Formula & Space group & Case & Method & ΔE$_f$ [eV/atom] \\
\hline
BaSr$_3$In$_4$As$_4$ & I4mm & - & PET-MAD-S 1.6 (machine-learned potential) & -0.88 \\
VCoIrSi3 & R3m & 2 + 2 superlattice & DFT (PBEsol) & -0.55 \\